Computed values

Compound, Symmetry, Case, Theory, Remark, Result
PbTiO3, Pnma, on the lattice of CaTiO3, DFT-HSE06, -, calculated band gap 2.5 eV
Rb2MoH4Br2, I4/mmm, -, DFT (LDA), -, formation energy -0.5 eV/atom
V2MoRu, Fm-3m, -, PET-OMat-S (machine-learned potential), -, lowest optical phonon at the zone centre (negative if imaginary) 195.0 cm⁻¹
CsLaTe2, R3m, "+2.4% uniaxial strain along [11-20], other dimensions held", DFT-r2SCAN, -, "energy relative to the unstrained cell 3.298 meV/atom; uniaxial stress, positive in tension 0.983 GPa"
MnHgSeTe, Cm, -, DFT (LDA), doubtful: it includes the strain energy of another functional's geometry, formation energy 0.0 eV/atom
CsAgSnCl6, P312, -, rSCAN, -, volume 34 Å³/atom
CrB-type NbB, Cmcm, -, DFT-r2SCAN, without LO-TO splitting, highest zone-center phonon 605 cm-1
La3AuIn2, P4/mmm, -, DFT (LDA), -, density of states within about 0.2 eV of the Fermi level 0.970 states/eV per atom